bare (1̄11) surface of monoclinic ZrO₂, C atom (bonded to N and 2 C; one of 2 alike) of intact adsorbed benzotriazole, adsorbate coverage of 0.75 per nm²; r2SCAN on r2SCAN+rVV10 geometries; atoms-in-molecules (AIM) charge on C in the ground state: 0.39 e; q_Bader(C) with the core hole (hole charge included): -0.81 e; gain in QTAIM electron population of the adsorbate due to the core hole (exaggerates the charge transfer): 0.15; full span of initial-state C 1s XPS shifts within the set of like atoms (highest − lowest): 0.34 eV
GaN(0001), with OH on three in four of the top Ga atoms and H2O on the rest, C atom (in C3H9Si; bonded to 3 H and Si; one of 3 alike) of reacted SiMe3Cl (split into C3H10OSi (with OH from the slab, with no bond to the surface) and Cl (on Ga)), coverage 0.95 per nm²; r2SCAN on r2SCAN+rVV10 geometries (remark: the slab has an unscreened polarization field; the surface is metastable, as it has a lower form; other products may be lower); atoms-in-molecules (AIM) charge on C in the ground state: -0.72 e; q_Bader(C) with the core hole (hole charge included): -1.41 e; gain in QTAIM electron population of the adsorbate due to the core hole (exaggerates the charge transfer): 0.10
amorphous Ta2O5 with 4.7 OH per nm², C atom (bonded to 3 H and Si; one of 3 alike) of intact adsorbed SiMe3(NMe2), coverage 0.79 per nm²; r2SCAN on r2SCAN+rVV10 geometries (remark: one small patch, and a learned potential made the glass; the surface is metastable, as it has a lower form; at best metastable, as a reacted form is lower); atoms-in-molecules (AIM) charge on C in the ground state: -0.69 e; q_Bader(C) with the core hole (hole charge included): -1.38 e; gain in QTAIM electron population of the adsorbate due to the core hole (exaggerates the charge transfer): 0.10; full span of initial-state C 1s XPS shifts within the set of like atoms (highest − lowest): 0.31 eV
hydroxylated anatase TiO2(001), with 4.7 terminal OH per nm², C atom (in C7H18NSi, which has no bond to the surface; bonded to 3 H and Si; C-Si 1.86 Å) of reacted trimethyl(pyrrolidino)silane (turned into C7H18NSi (with H from the slab, with no bond to the surface)), coverage 0.78 per nm²; r2SCAN on r2SCAN+rVV10 geometries (remark: the real surface's full reconstruction is left out; other products may be lower); atoms-in-molecules (AIM) charge on C in the ground state: -0.67 e; q_Bader(C) with the core hole (hole charge included): -1.38 e; gain in QTAIM electron population of the adsorbate due to the core hole (exaggerates the charge transfer): 0.06
4H-silicon carbide, pair made of a sulfur-on-carbon substitution and an oxygen-on-carbon substitution, 4H structure, net charge 0, on one carbon site having 4 silicon atoms 1.89 Å away and another having 4 between 1.88 and 1.90 Å away; r²SCAN; net atomic charge from Bader analysis for one C atom 2.8 Å from the center of the defect: -2.67 e; net atomic charge from Bader analysis for one Si atom 2.9 Å from the center of the defect: 1.86 e; net atomic charge from Bader analysis for one C atom 3.0 Å from the center of the defect: -2.71 e; net atomic charge from Bader analysis for one Si atom 3.1 Å from the center of the defect: 2.74 e; net atomic charge from Bader analysis for one Si atom 3.2 Å from the center of the defect: 2.73 e; net atomic charge from Bader analysis for one C atom 3.4 Å from the center of the defect: -2.75 e
hydroxylated α-Al₂O₃(0001) slab carrying 15.3 bridging OH groups per square nanometer of surface, C atom (in C4H13AlN; bonded to 3 H and N; one of 2 alike) of the adsorbed product of the step O-H* + AlH3(NEtMe2) → O-AlH2(NEtMe2)* + H2, adsorbate coverage of 0.73 per nm²; r2SCAN on r2SCAN+rVV10 geometries (remark: the product may have lower forms); atoms-in-molecules (AIM) charge on C in the ground state: 0.30 e; q_Bader(C) with the core hole (hole charge included): -0.80 e; gain in QTAIM electron population of the adsorbate due to the core hole (exaggerates the charge transfer): 0.08; full span of initial-state C 1s XPS shifts within the set of like atoms (highest − lowest): 0.11 eV
bare Co(0001) slab, C atom (bonded to 3 H and C; one of 3 alike) of intact adsorbed NEt3, adsorbate coverage of 1.19 per nm²; r2SCAN on r2SCAN+rVV10 geometries; atoms-in-molecules (AIM) charge on C in the ground state: 0.01 e; full span of initial-state C 1s XPS shifts within the set of like atoms (highest − lowest): 0.14 eV
half-monolayer (2×1) phase of O in triply coordinated sites on W(110), C atom (in C2H5; bonded to 2 H and C, and to 2 W of the surface) of the adsorbed product of the step ZnEt2 → ZnEt* + Et*, adsorbate coverage of 0.88 per nm²; r2SCAN on r2SCAN+rVV10 geometries (remark: the product may have lower forms); atoms-in-molecules (AIM) charge on C in the ground state: -0.43 e; q_Bader(C) with the core hole (hole charge included): -1.19 e; gain in QTAIM electron population of the adsorbate due to the core hole (exaggerates the charge transfer): 0.60
bare C54-TiSi2(001), C atom (bonded to N and 3 C) of intact adsorbed Ta(NtBu)(NEt2)3, coverage 0.64 per nm²; r2SCAN on r2SCAN+rVV10 geometries (remark: the thin slab distorts; the surface is metastable, as it has a lower form; partly dissociated, with a bond stretched by over 18%; at best metastable, as a reacted form is lower; a bond of the surface opens); atoms-in-molecules (AIM) charge on C in the ground state: 0.50 e; q_Bader(C) with the core hole (hole charge included): -0.62 e; gain in QTAIM electron population of the adsorbate due to the core hole (exaggerates the charge transfer): 0.59
α-cristobalite SiO₂ (101) with a trimethylsiloxy grafting density of 2.4 nm⁻² and a surface OH density of 2.4 nm⁻², C atom (in a molecule with no bond to the surface; bonded to H and 2 C; one of 5 alike) of intact adsorbed benzaldehyde, adsorbate coverage of 0.61 per nm²; r2SCAN on r2SCAN+rVV10 geometries (remark: one of several forms of this termination; at best metastable, as a reacted form is lower); atoms-in-molecules (AIM) charge on C in the ground state: -0.05 e; q_Bader(C) with the core hole (hole charge included): -1.24 e; gain in QTAIM electron population of the adsorbate due to the core hole (exaggerates the charge transfer): 0.07; full span of initial-state C 1s XPS shifts within the set of like atoms (highest − lowest): 0.19 eV
HfO₂(1̄11) (monoclinic, hydroxylated, 2.3 terminal OH nm⁻² + 2.3 bridging OH nm⁻²), C atom (in C9H16HfN2; bonded to 2 H, N and Hf) of the adsorbed product of the step O-Hf(C5H5)(NMe2)2* + O → O-Hf(C5H5)(NMe2)(NMeCH2)* + OH (earlier: HfCp(NMe2)3 binds at O-H and loses NMe2 as HNMe2), adsorbate coverage of 0.76 per nm²; r2SCAN on r2SCAN+rVV10 geometries (remark: the product may have lower forms); atoms-in-molecules (AIM) charge on C in the ground state: 0.20 e; q_Bader(C) with the core hole (hole charge included): -0.75 e; ground-state μ_spin(C): 0.30 μ_B; local spin moment ms(C) with the core hole present: 0.20 μ_B; gain in QTAIM electron population of the adsorbate due to the core hole (exaggerates the charge transfer): 0.22
bare Cu(111), C atom (in C5H5Co; bonded to H, 2 C and Co; one of 5 alike) of the adsorbed product of the step Co(C5H5)(CO)* → Co(C5H5)* + CO* (earlier: CoCp(CO)2 dissociates at its bond to CO), coverage 1.14 per nm²; r2SCAN on r2SCAN+rVV10 geometries (remark: may be in another magnetic state; the product may have lower forms); atoms-in-molecules (AIM) charge on C in the ground state: -0.12 e; q_Bader(C) with the core hole (hole charge included): -1.24 e; gain in QTAIM electron population of the adsorbate due to the core hole (exaggerates the charge transfer): 0.91
bare Rh(111) slab, C atom (bonded to 2 H, N and C) of intact adsorbed HNEtMe, adsorbate coverage of 1.01 per nm²; r2SCAN on r2SCAN+rVV10 geometries; atoms-in-molecules (AIM) charge on C in the ground state: 0.33 e; q_Bader(C) with the core hole (hole charge included): -0.77 e; gain in QTAIM electron population of the adsorbate due to the core hole (exaggerates the charge transfer): 0.42
hydroxylated hexagonal La2O3(0001), with 10.0 OH per nm², C atom (bonded to 2 O and C, and to O of the surface) of intact adsorbed acetic acid, coverage 0.83 per nm²; r2SCAN on r2SCAN+rVV10 geometries (remark: one of several forms of this termination; the surface is metastable, as it has a lower form; at best metastable, as a reacted form is lower; a bond of the surface opens; a little less sure, as it converged slowly); q_Bader(C) with the core hole (hole charge included): 0.45 e; gain in QTAIM electron population of the adsorbate due to the core hole (exaggerates the charge transfer): 0.51
bare Ta(110), C atom (in CO; bonded to O, and to 4 Ta of the surface) of the adsorbed product of the step Mo(CO)6 → Mo(CO)5* + CO*, coverage 0.81 per nm²; r2SCAN on r2SCAN+rVV10 geometries (remark: the product may have lower forms); atoms-in-molecules (AIM) charge on C in the ground state: -0.45 e; q_Bader(C) with the core hole (hole charge included): -0.85 e; gain in QTAIM electron population of the adsorbate due to the core hole (exaggerates the charge transfer): 1.00
bare θ-TaN(0001), ending in Ta, C atom (in C2H3O; bonded to 3 H and C) of reacted acetic acid (split into C2H3O (on Ta), O (on Ta) and H (on Ta)), adsorbate coverage of 1.12 per nm²; r2SCAN on r2SCAN+rVV10 geometries (remark: the surface is metastable, as it has a lower form; other products may be lower); atoms-in-molecules (AIM) charge on C in the ground state: 0.01 e; q_Bader(C) with the core hole (hole charge included): -1.09 e; gain in QTAIM electron population of the adsorbate due to the core hole (exaggerates the charge transfer): 0.55
bare Ge(100), with buckled dimers (p(2×2)), C atom (bonded to 3 C) of intact adsorbed Pt(MeCp)Me3, coverage 0.78 per nm²; r2SCAN on r2SCAN+rVV10 geometries (remark: partly dissociated, with a bond stretched by over 18%; at best metastable, as a reacted form is lower; less sure, as electrons probably drifted into a level that the hole pulls down); q_Bader(C) with the core hole (hole charge included): -1.21 e; gain in QTAIM electron population of the adsorbate due to the core hole (exaggerates the charge transfer): 0.35
β-Si₃N₄(0001) surface with 6.0 NH₂ and 6.0 NH groups per nm², C atom (in a molecule with no bond to the surface; bonded to 2 H and 2 C; one of 2 alike) of intact adsorbed BuOH, adsorbate coverage of 0.67 per nm²; r2SCAN on r2SCAN+rVV10 geometries; atoms-in-molecules (AIM) charge on C in the ground state: 0.02 e; q_Bader(C) with the core hole (hole charge included): -1.07 e; gain in QTAIM electron population of the adsorbate due to the core hole (exaggerates the charge transfer): 0.06; full span of initial-state C 1s XPS shifts within the set of like atoms (highest − lowest): 0.14 eV
bare AlN(101̄0) surface, C atom (in C6H18N3Ti; bonded to 3 H and N; C-N 1.47 Å; one of 5 alike) of the adsorbed product of the step Ti(NMe2)4 → Ti(NMe2)3* + NMe2*, adsorbate coverage of 1.08 per nm²; r2SCAN on r2SCAN+rVV10 geometries (remark: the product may have lower forms); atoms-in-molecules (AIM) charge on C in the ground state: 0.30 e; q_Bader(C) with the core hole (hole charge included): -0.80 e; gain in QTAIM electron population of the adsorbate due to the core hole (exaggerates the charge transfer): 0.19; full span of initial-state C 1s XPS shifts within the set of like atoms (highest − lowest): 0.16 eV
bare (010) surface of NiSi (space group Pnma, b < a and b < c), C atom (bonded to H and 2 C; one of 2 alike) of intact adsorbed RuCp2, adsorbate coverage of 0.89 per nm²; r2SCAN on r2SCAN+rVV10 geometries (remark: the thin slab distorts; the surface is metastable, as it has a lower form; partly dissociated, with a bond stretched by over 18%); atoms-in-molecules (AIM) charge on C in the ground state: -0.03 e; q_Bader(C) with the core hole (hole charge included): -1.26 e; gain in QTAIM electron population of the adsorbate due to the core hole (exaggerates the charge transfer): 0.70; full span of initial-state C 1s XPS shifts within the set of like atoms (highest − lowest): 0.22 eV
zinc-blende indium(III) phosphide, pair made of interstitial hydrogen and a carbon-on-phosphorus substitution, charge 0, atom: C with 1 H at 1.11 Å and 3 In at 2.22 Å, part of the defect; r²SCAN; QTAIM atomic charge of C in the ground state: -0.75 e
c-boron nitride, pair made of a carbon-on-boron substitution and a carbon-on-boron substitution, charge 0, atom: C with 3 N at 1.47 Å and 1 C at 1.53 Å, part of the defect; r²SCAN; QTAIM atomic charge of C in the ground state: 0.97 e
bare In₀.₅Ga₀.₅As(110) surface, C atom (bonded to O and 2 C) of intact adsorbed hexafluoroacetylacetone (enol), adsorbate coverage of 0.69 per nm²; r2SCAN on r2SCAN+rVV10 geometries (remark: the alloy is an ordered stand-in); atoms-in-molecules (AIM) charge on C in the ground state: 0.57 e
monoclinic HfO₂(010) with tungsten(110) top and bottom electrodes, added C atom (bonded to 3 W at 2.09 to 2.21 Å and 2 Hf at 2.23 to 2.38 Å; 1.4 Å outside the electrode's outer plane) at C on O's site (1.4 Å outside the electrode's outer plane) in a stack; r²SCAN (remark: one small model of the interface; atoms move off their sites); carbon net charge from Bader partitioning of the ground-state density: -1.78 e
clean (100) surface of silicon with p(2×2) ordering of buckled dimers, C atom (bonded to 3 H and Pt; C-Pt 2.05 Å) of intact adsorbed Pt(MeCp)Me3, adsorbate coverage of 0.85 per nm²; r2SCAN on r2SCAN+rVV10 geometries (remark: partly dissociated, with a bond stretched by over 18%; at best metastable, as a reacted form is lower); atoms-in-molecules (AIM) charge on C in the ground state: -0.15 e; q_Bader(C) with the core hole (hole charge included): -1.03 e; gain in QTAIM electron population of the adsorbate due to the core hole (exaggerates the charge transfer): 0.18
clean diamond C(100)(2×1), symmetric-dimer reconstruction, surface C atom (bonded to 3 C, and to O of the adsorbate; 0.1 Å above the adsorbate-free surface's top heavy atom) beside intact adsorbed MoO2Cl2, adsorbate coverage of 0.99 per nm²; r2SCAN on r2SCAN+rVV10 geometries (remark: partly dissociated, with a bond stretched by over 18%); atoms-in-molecules (AIM) charge on C in the ground state: 0.57 e; q_Bader(C) with the core hole (hole charge included): -0.41 e
bare Ir(111) slab, C atom (in C7H9; bonded to H and 2 C, and to Ir of the surface; C-C 1.49 to 1.50 Å, C-surface Ir 2.12 Å) of the adsorbed product of the step Ru(EtCp)2 → Ru(EtCp)* + EtCp*, adsorbate coverage of 0.98 per nm²; r2SCAN on r2SCAN+rVV10 geometries (remark: the product may have lower forms); atoms-in-molecules (AIM) charge on C in the ground state: -0.05 e; q_Bader(C) with the core hole (hole charge included): -1.04 e; gain in QTAIM electron population of the adsorbate due to the core hole (exaggerates the charge transfer): 0.92
pristine CoSi₂(111) terminated by a complete Si–Co–Si triple layer, C atom (bonded to H and 2 C, and to Si and Co of the surface) of intact adsorbed NiCp2, adsorbate coverage of 0.91 per nm²; r2SCAN on r2SCAN+rVV10 geometries (remark: partly dissociated, with a bond stretched by over 18%); atoms-in-molecules (AIM) charge on C in the ground state: -0.58 e; q_Bader(C) with the core hole (hole charge included): -1.36 e; gain in QTAIM electron population of the adsorbate due to the core hole (exaggerates the charge transfer): 0.71
bare wurtzite ZnO(10-10), C atom (in C9H17N2Zr; bonded to 3 H and N; one of 4 alike) of the adsorbed product of the step ZrCp(NMe2)3 → Zr(C5H5)(NMe2)2* + NMe2*, coverage 0.75 per nm²; r2SCAN on r2SCAN+rVV10 geometries (remark: the product may have lower forms); atoms-in-molecules (AIM) charge on C in the ground state: 0.32 e; q_Bader(C) with the core hole (hole charge included): -0.76 e; gain in QTAIM electron population of the adsorbate due to the core hole (exaggerates the charge transfer): 0.19; full span of initial-state C 1s XPS shifts within the set of like atoms (highest − lowest): 0.22 eV
hydroxylated bixbyite In2O3(111), with 3.4 bridging OH per nm², C atom (in C5HF6O2; bonded to O and 2 C; one of 2 alike) of reacted hexafluoroacetylacetone (enol) (split into C5HF6O2 (on In) and H (on O)), coverage 0.56 per nm²; r2SCAN on r2SCAN+rVV10 geometries (remark: other products may be lower; less sure, as electrons probably drifted into a level that the hole pulls down); q_Bader(C) with the core hole (hole charge included): -0.30 e; gain in QTAIM electron population of the adsorbate due to the core hole (exaggerates the charge transfer): 0.42
bare TiN(100), C atom (in C4H12HfN2; bonded to 3 H and N; C-N 1.44 Å) of the adsorbed product of the step Hf(NMe2)3* → Hf(NMe2)2* + NMe2* (earlier: Hf(NMe2)4 dissociates at its bond to NMe2), coverage 0.86 per nm²; r2SCAN on r2SCAN+rVV10 geometries (remark: the program warned about the relaxation's electronic state; the product may have lower forms); atoms-in-molecules (AIM) charge on C in the ground state: 0.41 e
amorphous Si₂N₂O surface with NH₂, OH and NH densities of 1.7, 3.4 and 3.4 nm⁻², respectively, C atom (in CO; bonded to O, and to N and Si of the surface) of reacted CO (turned into CH2NO (with NH2 from the slab, on Si)), adsorbate coverage of 0.85 per nm²; r2SCAN on r2SCAN+rVV10 geometries (remark: one small patch, and a learned potential made the glass; the surface is metastable, as it has a lower form; other products may be lower; less sure, as electrons probably drifted into a level that the hole pulls down); q_Bader(C) with the core hole (hole charge included): 0.04 e; gain in QTAIM electron population of the adsorbate due to the core hole (exaggerates the charge transfer): 1.02